First-principles data

[DFT (PBEsol)] InGa2Al3P6 (100) surface (#5), 11.7 Å film: valence band maximum below the vacuum level = 5.61 eV
[hybrid DFT (HSE06)] ZrCrGe (10-10) surface (#189), 17.5 Å film: magnetization M = 0.88 μB/atom
[PET-OMAD-S+D3(BJ) (machine-learned potential)] pilsenite (Bi4Te3) (R-3m), (11-20) surface, 4.5 Å film: surface energy = 0.64 J/m²
[DFT (r2SCAN)] AgNO3 (P21212), (001) surface, 15.3 Å film: E_vac − E_CBM = 4.23 eV
[DFT (PBEsol)] Ti2FeIr (#123), ruthenium-on-iron substitution, 1 in 8: lattice constant a = 2.990 Å, lattice constant c = 6.126 Å, mean dopant–neighbour distance over the 8 closest atoms = 2.589 Å, ΔV_atom/V_atom = 0.780 %
[DFT (PBEsol)] Mn3Co (100) surface (#139), 6.9 Å film (remark: doubtful): DOS near EF (about ±0.2 eV) = 1.112 states/eV per atom, spin polarization around the Fermi energy = 4.54 %, largest atomic spin magnetic moment = 3.492 μB
[DFT (PBEsol)] ordered Sr0.5Ca0.5MoO4 (#119), neutral interstitial strontium, 36-atom cell, from the pure elements: formation energy = -0.22 eV
[EV93] Ag4Cu5 (001) surface (#2), 17.5 Å film: work function φ = 3.50 eV
[DFT (PBEsol)] U4Sb4Bi3As (#121): V/N = 26.1 Å³ per atom
[vdW-DF-C09] AgCuAu2Sn2 (110) surface (#67), 8.0 Å film: work function φ = 4.60 eV
[rVV10] aurous iodide (AuI) (#12), 2D slab, 1 layer: nearest-neighbor distance averaged over all atoms = 2.687 Å, thickness between the outermost atoms = 4.477 Å, lattice constant a = 5.946 Å, lattice parameter b = 6.296 Å
[rev-vdW-DF2] Ta3AgAu (#107): DOS near EF (about ±0.4 eV) = 0.606 states/eV per atom
[DFT (r2SCAN)] Ca3Rh (010) surface (#62), 9.3 Å film: nearest-neighbor distance averaged over all atoms = 2.896 Å, vertical distance between the film's topmost and bottommost nuclei = 8.028 Å, min. internuclear distance = 2.878 Å
[DFT (r2SCAN)] Zr3InN (Cmcm), P substituting for N, 1 in 6: lattice constant a = 3.451 Å, lattice parameter b = 11.88 Å, lattice constant c = 9.296 Å, mean dopant–neighbour distance over the 6 closest atoms = 2.495 Å, ΔV_atom/V_atom = 2.783 %
[DFT (r2SCAN)] Ti4MoC4 (100) surface (#87), 13.5 Å film: surface energy = 2.66 J/m²
[hybrid DFT (HSE06)] ScTlTe2 (#166), antimony-on-tellurium substitution, 1 in 14: substitution energy = 1.61 eV
[DFT (r2SCAN)] Ti2Ta2Nb2C3 (001) surface (#12), 7.2 Å film: DOS near EF (about ±0.2 eV) = 0.794 states/eV per atom
[vdW-DF-cx] Ba2Au4In3Sb (#115), neutral barium-site vacancy, 30-atom cell: DOS near EF (about ±0.4 eV) = 0.481 states/eV per atom
[hybrid DFT (HSE06)] ordered Ta2W0.5Mo2.5 (#123): DOS near EF (about ±0.2 eV) = 0.466 states/eV per atom
[r²SCAN+rVV10] Pb7S3Se4 (C2/m), (110) surface, 8.3 Å film: surface energy = 0.52 J/m²
[DFT (r2SCAN)] ZrTiFe2Ir2Al2 (P-4m2), Ru substituting for Fe, 1 in 8: lattice constant a = 4.294 Å, lattice constant c = 6.100 Å, mean dopant–neighbour distance over the 14 closest atoms = 2.825 Å, ΔV_atom/V_atom = 0.717 %
[hybrid DFT (HSE06)] LiLa4Ti3O12 (#2), neutral lanthanum-on-titanium antisite (site 2 of 3), 40-atom cell: largest atomic spin magnetic moment = 0.203 μB
[DFT (r2SCAN)] Na6FeS4 (#186): largest atomic spin magnetic moment = 3.353 μB
[WC] ordered Cd0.2Zn0.8S0.4Te0.6 (010) surface (#8), 4.2 Å film: calculated Eg (direct) = 2.795 eV
[DFT (r2SCAN)] SrGaAlS4 (#125): CBM effective mass = 0.40 m0
[PBEsol+D3(BJ)] Ba2ZnIn (#225): calculated band gap Eg = 0.00 eV
[hybrid DFT (HSE06)] Ag2TeI6, sheet: valence band maximum below the vacuum level = 6.60 eV
[DFT (PBEsol)] LaYAgAl (110) surface (#216), 5.2 Å film: calculated band gap Eg = 0.00 eV
[PBEsol+D3(BJ)] Cd3Zn2Se2Te3 (Imm2), (100) surface, 8.7 Å film: E_vac − E_CBM = 4.02 eV
[DFT (PBEsol)] ordered Ta1.5Nb0.5Ga (#38): DOS near EF (about ±0.4 eV) = 0.801 states/eV per atom, Nb2Ga–Ta2Ga mixing energy (I4/mmm endmembers as reference) = 0.091 meV atom⁻¹
[r²SCAN+D3(BJ)] bismuth selenide iodide (BiSeI) (#62) (remark: doubtful: it includes the strain energy of another functional's geometry): E_form = -0.61 eV atom⁻¹ [experiment: formation enthalpy = -27.2 kcal/mol (vapour pressure measurement)]
[hybrid DFT (HSE06)] NbVNi6 (#187): DOS near EF (about ±0.4 eV) = 0.367 states/eV per atom, arithmetic mean of the Voigt and Reuss shear moduli = 104.2 GPa, E_VRH = 272.0 GPa, ω_max(Γ) of the simulation cell = 299.9 cm⁻¹, VNi3–NbNi3 mixing energy (P63/mmc endmembers as reference) = 7.738 meV atom⁻¹, Poisson's ratio (Hill) = 0.305